According to PBE0-D3(BJ)/SMD//B3LYP-D4, the aqueous oxidation of the Si-Si bond of SiH2(SiH3)-SiH3 (a cluster model of silicon) by H2O2 (4 further explicit waters, etchant at 1 mol/L, multistep oxidation) (remark: this method missed its lab check; in ωB97M-V/SMD it lies below a neighboring minimum, so is no barrier from that side) has a Gibbs free energy of the first transition state (Si-O bond formation and 2 H transfers) relative to the separated reactants at 25 °C of 85.1 kJ/mol. At the ωB97M-V/SMD//B3LYP-D4 level, the aqueous cleavage of the Hf-O bond of Hf(OH)3-OAl(OH)2(H2O) (a cluster model of doped or mixed HfO2) by H2O2 (keeping its O-O bond) (3 further explicit waters, etchant at 1 mol/L, a path on which the metal first binds the new group) (remark: this method missed its lab check; includes the metal's uptake of water; the metal may hold too few waters; forms with a further bridge, which can be much lower, were left out) shows a relative Gibbs energy of TS1 (Hf-O formation, 25 °C, separated reactants taken as zero) of -51.8 kJ/mol and a ΔG(separated reactants → TS3) at 25 °C with 3 H transfers in TS3 of -56.2 kJ/mol. According to r2SCAN-D4/SMD//B3LYP-D4, the aqueous cleavage of the Si-Si bond of SiHF-Si on an edge of a ten-atom cage cut from silicon and capped with H, as on a (100) face (a cluster model of silicon) by NH2O⁻ (3 further explicit waters, etchant at 1 mol/L, associative path) (remark: this method missed its lab check; no saddle was found, so a constrained structure stands in for it) has a relative Gibbs energy of TS1 (Si-O formation, 25 °C, separated reactants taken as zero) of 20.8 kJ/mol. According to r2SCAN-D4/SMD//B3LYP-D4, the reaction Si(SiH3)F2-SiH3 + HF2⁻ (Si-Si cleavage, aqueous, Si cluster model) (1 further explicit water, etchant at 1 mol/L, associative path) (remark: this method missed its lab check; no saddle was found, so a constrained structure stands in for it; in ωB97M-V/SMD it lies below a neighboring minimum, so is no barrier from that side; with so few waters the separated reactants lie too high, so the etchant seems too reactive) has a free energy of TS1 (Si–F formation with H transfer) relative to the isolated reactants at 25 °C of 25.7 kJ/mol. At the ωB97M-V/C-PCM//B3LYP-D4 level, the aqueous cleavage of the Si-O bond of Si(C(CH3)3)(OH)2-OSiH3 (a cluster model of a low-k film or a silane's monolayer) by water (helped by H3PO4) (explicit solvation by 3 further H2O, 1 mol dm⁻³ etchant, by an associative mechanism) (remark: this method missed its lab check; in ωB97M-V/SMD it lies below a neighboring minimum, so is no barrier from that side) shows a Gibbs free energy of the first transition state (Si-O bond formation and 2 H transfers) relative to the separated reactants at 25 °C of 114.2 kJ/mol. According to r2SCAN-D4/SMD//B3LYP-D4, aqueous Ta-O scission with HF2⁻ as the etching species (TaO(OH)2-OTaO(OH)2 cluster for Ta2O5) (2 additional explicit waters, etchant concentration 1 mol/L, via initial coordination of the entering group to the metal) (remark: this method missed its lab check; in ωB97M-V/SMD it lies below a neighboring minimum, so is no barrier from that side; includes the metal's uptake of water; the metal may hold too few waters; forms with a further bridge, which can be much lower, were left out) has a free energy of TS1 (Ta–F formation with H transfer) relative to the isolated reactants at 25 °C of -47.6 kJ/mol. According to r2SCAN-D4/SMD//B3LYP-D4, the wet-etch step cleaving the Ge-H bond of Ge(GeH3)3-H (Ge cluster model) with OH⁻ and N(CH3)4⁺ in water (3 more waters included explicitly, 1 mol dm⁻³ etchant with its components already associated, proceeds directly with no adduct) (remark: this method missed its lab check; no saddle was found, so a constrained structure stands in for it; in ωB97M-V/SMD it lies below a neighboring minimum, so is no barrier from that side) has a TS1 Gibbs energy minus the sum of the isolated reactant Gibbs energies (Ge-O formation, Ge-H scission, T = 25 °C) of 114.9 kJ/mol. At the r2SCAN-D4/SMD//B3LYP-D4 level, the hydrolysis of the Si–O bond of Si(OH)3-OH in aqueous solution (4 additional explicit water molecules, pure water, associative mechanism) (remark: this method missed its lab check; in ωB97M-V/SMD it lies below a neighboring minimum, so is no barrier from that side) shows a free energy of TS1 (Si–O formation with H transfer) relative to the isolated reactants at 25 °C of 65.0 kJ/mol and a relative Gibbs energy of TS2 (2 H transfers, 25 °C, separated reactants = 0) of 70.2 kJ/mol. At the ωB97M-V/SMD//B3LYP-D4 level, the hydrolysis of the Si–H bond of the silicon cluster model SiH(SiH3)2-H in water (6 additional explicit water molecules, pure water, associative mechanism) (remark: this method missed its lab check; in ωB97M-V/SMD it lies below a neighboring minimum, so is no barrier from that side) shows a Gibbs free energy of the first transition state (Si-O bond formation and 2 H transfers) relative to the separated reactants at 25 °C of 106.2 kJ/mol. At the r2SCAN-D4/SMD//B3LYP-D4 level, HCl-assisted H2O2 oxidation of the Si–H bond in Si(SiH3)F2-H in water (Si cluster model) (extra explicit H2O: 3, etchant: 1 M and preassociated, oxidation: multistep) (remark: this method missed its lab check; in ωB97M-V/SMD it lies below a neighboring minimum, so is no barrier from that side) shows a free energy of TS1 (Si–O formation with H transfer) relative to the isolated reactants at 25 °C of 36.2 kJ/mol. According to LC-ωPBE-D3(BJ)/SMD//B3LYP-D4, Si-Si bond oxidation in an aqueous medium with HO2⁻ as the oxidant (silicon represented by a Si(SiH3)F2-SiH3 cluster) (6 more waters included explicitly, 1 mol dm⁻³ etchant, oxidation proceeds stepwise) (remark: this method missed its lab check; no saddle was found, so a constrained structure stands in for it) has a relative Gibbs energy of TS1 (Si-O formation, 25 °C, separated reactants taken as zero) of 21.4 kJ/mol. According to ωB97M-V/C-PCM//B3LYP-D4, the wet-etch step in which aqueous F⁻ breaks the Ge-N bond of GeF3-NHGe(OH)3 (a surface cluster model of surface-oxidized germanium nitride) (explicit solvation by 3 further H2O, 1 mol dm⁻³ etchant, by an associative mechanism) (remark: this method missed its lab check) has a relative Gibbs energy of TS1 (Ge-F formation, 25 °C, separated reactants taken as zero) of 13.0 kJ/mol, a relative Gibbs energy of intermediate 1 (adduct, 25 °C, separated reactants = 0) of -64.4 kJ/mol, a Gibbs free energy of TS2 (Ge–O bond formation) relative to the separated reactants at 25 °C of -53.0 kJ/mol, a ΔG(separated reactants → adduct Int2) at 25 °C of -63.1 kJ/mol, a ΔG(separated reactants → TS3) at 25 °C with 3 H transfers in TS3 of -34.5 kJ/mol and a free energy of adduct intermediate IM3 with respect to the isolated reactants at 25 °C of -110.3 kJ/mol. According to PBE0-D3(BJ)/SMD//B3LYP-D4, the cleavage of the Si–O bond by HF in water for the SiH2(GeH3)-OH cluster model of SiGe (explicit solvation by 3 further H2O, 1 mol dm⁻³ etchant, by an associative mechanism) (remark: this method missed its lab check; in ωB97M-V/SMD it lies below a neighboring minimum, so is no barrier from that side) has a Gibbs free energy of the first transition state (Si-F bond formation and 2 H transfers) relative to the separated reactants at 25 °C of 54.2 kJ/mol and a relative Gibbs energy of TS2 (2 H transfers, 25 °C, separated reactants = 0) of 49.3 kJ/mol. At the ωB97M-V/C-PCM//B3LYP-D4 level, the aqueous-phase hydrolysis of the Si-N linkage by water in the SiF3-NHCH3 cluster representing SiCN (3 additional explicit water molecules, pure water, associative mechanism) (remark: this method missed its lab check; in ωB97M-V/SMD it lies below a neighboring minimum, so is no barrier from that side) shows a relative Gibbs energy of TS1 (Si-O formation, 25 °C, separated reactants taken as zero) of 29.5 kJ/mol and a ΔG(separated reactants → TS3) at 25 °C with 2 H transfers in TS3 of 25.0 kJ/mol.